According to HSE06@PBE, PdCs$_{2}$I$_{6}$ (I4/mmm) has a calculated band gap of 0.84 eV.
According to PET-MAD-S 1.6+D3(BJ) (machine-learned potential), ReMo$_{2}$TaS$_{8}$ (Pmm2) has a volume of 18.0 Å³ per atom.
At the PBE level, Ti3Si3N8 (P-6) shows a hole mass (harmonic mean over directions) of 1.774 m_e, a shear modulus (Hill average) of 58.07 GPa, a Young's modulus (Hill average) of 157.2 GPa, an elastic constant C11 of 251.1 GPa and an elastic constant C12 of 160.2 GPa.
According to PET-OMat-S (machine-learned potential), Mn3Zn2In (P4/mmm) has an elastic constant C44 of 76.65 GPa.
According to SCAN, ordered GaP$_{0.5}$As$_{0.5}$ (P3m1) has a calculated smallest direct gap of 1.226 eV. When GaP0.5As0.5 (alloy, F-43m) is measured, the smallest direct gap is 2.04 eV (polycrystal, 1e+17 carriers per cm³, 300 K, electroreflectance).
According to PBE, Sn$_{2}$NiAg (P-3m1) has a lattice constant a of 4.149 Å, a lattice constant c of 5.486 Å, a density of 8.202 g/cm³ and a mean distance to the nearest neighbour of 2.666 Å.
At the LDA level, Ni$_{3}$MnB$_{2}$C$_{2}$ (P-6m2) shows a density of 7.299 g/cm³, a mean distance to the nearest neighbour of 1.870 Å, a lattice constant a of 3.209 Å, a lattice constant c of 7.059 Å and a mean distance from the Ni site to its 6 nearest neighbours of 2.067 Å.
According to PBEsol, ordered PbHf$_{0.5}$Ti$_{0.5}$O$_{3}$ (P4/mmm) has a lattice constant a of 4.035 Å, a lattice constant c of 7.985 Å, a density of 9.410 g/cm³, a mean distance to the nearest neighbour of 2.137 Å and a shortest distance from Pb to another atom of 2.772 Å.